AlAgRu4Mo2 [R-3m, rhombohedral] | BEEF-vdW | electronic DOS in a window of about ±0.2 eV centered on the Fermi energy 0.373 states/eV per atom
Mo4Pt3Ag [Cmm2] | PET-OMat-S (machine-learned potential) | E_f -0.10 eV atom⁻¹
ordered Ga0.4Al0.6As [Cm, monoclinic] | HSE | theoretical Eg 2.07 eV
ZnRuBaGe2 [I-4m2, tetragonal] | r²SCAN | (ρλ)_c 59.02 10⁻¹⁶ Ω m²
CoV3 [Pm-3n, cubic] | SCAN | electronic DOS in a window of about ±0.2 eV centered on the Fermi energy 0.660 states/eV per atom
Ac2CaO4 [I4/mmm, tetragonal] | GGA-PBEsol | E_f -3.04 eV atom⁻¹
In2ScYN4 [P2/m, monoclinic], biaxial ε∥ = -1.2%, (001) plane | r²SCAN | theoretical Eg 2.19 eV
Cu4RuNb [F-43m, cubic] | M06-SX | electronic DOS in a window of about ±0.2 eV centered on the Fermi energy 0.377 states/eV per atom
AgIn2AsS2 [I-4m2], at 1 GPa | GGA-PBEsol (remark: without LO-TO splitting) | highest Γ-point phonon frequency 297 cm⁻¹
Pd2SrGeP [I4mm, tetragonal] | PET-OMAD-S (machine-learned potential) | C44 53.53 GPa | ν_VRH 0.298 | speed of sound (longitudinal, polycrystalline) 4.610 km s⁻¹ | speed of sound (shear waves, polycrystal) 2.473 km s⁻¹ | Debye temperature from elastic constants 312.5 K
LiIr3 [P4/mmm, tetragonal] | r²SCAN | resistivity ρ at 300 K 10.8 μΩ·cm
calcium magnesium oxide [Pmmn, orthorhombic], biaxial ε∥ = +2.4%, (001) plane | HSE06+BSE | index of refraction at 589 nm (excitons included) 1.964
AgAlTe2 [I-42d], +0.8% uniaxial strain along [110] | GGA-PBEsol | E_strained − E_unstrained 0.290 meV atom⁻¹ | longitudinal stress in uniaxial tension (+) or compression (−) 0.389 GPa
IrNbTa2 [Fm-3m, cubic] | GGA-PBEsol | resistivity ρ at 300 K 16.9 μΩ·cm
Cu4CdCaO6 [Pmm2, orthorhombic], biaxial ε∥ = -1.5%, (100) plane | r²SCAN | minimum optical phonon frequency ω_min at the Γ point (imaginary modes negative) 81.54 cm⁻¹
SrNbO3 [I4/mcm] | HSE | theoretical Eg 0.00 eV
Pd6TaMg [P4/mmm, tetragonal] | GGA-PBEsol | resistivity ρ at 300 K 15.1 μΩ·cm
SnZr2S6 [C2/m, monoclinic] | r²SCAN+rVV10+SOC | V/N 23.1 Å^3/atom
IrTi2 [I4/mcm, tetragonal], in the unit cell of Zr2Ir | GAM | minimum optical phonon frequency ω_min at the Γ point (imaginary modes negative) 40.64 cm⁻¹
HgMg3Se3Te [P3m1] | HSE | minimum optical phonon frequency ω_min at the Γ point (imaginary modes negative) 26.25 cm⁻¹
ZnCdSb2P2 [P1] | HSEsol (remark: doubtful: it includes the strain energy of another functional's geometry) | energy of mixing ΔE_mix (reference states: CdSbP and ZnSbP, both in space group C2) 8.200 meV atom⁻¹
ordered HgS0.75Te0.25 [P-4m2, tetragonal], in the unit cell of Cd4S3Te | GGA-PBEsol | theoretical Eg 0.00 eV
Fe3Ni2 [Immm, orthorhombic] | HSE (remark: doubtful: it relaxed to a cell whose proportions differ from the given one's by over 8%) | theoretical Eg 0.00 eV
AlNbN2 [I41/amd, tetragonal] | GGA-PBEsol | C33 671.0 GPa | C44 147.0 GPa | ν_VRH 0.250 | speed of sound (longitudinal, polycrystalline) 9.077 km s⁻¹ | speed of sound (shear waves, polycrystal) 5.238 km s⁻¹ | Debye temperature from elastic constants 814.9 K